r2SCAN gives CaRuCdH6 (space group Cm) a calculated density of 5.048 g/cc, an average nearest-neighbor distance of 1.862 angstrom, an a of 8.560 angstrom, a unit-cell parameter b of 4.943 angstrom, a c of 4.943 angstrom and a lattice parameter β (conventional cell) of 125.3 deg.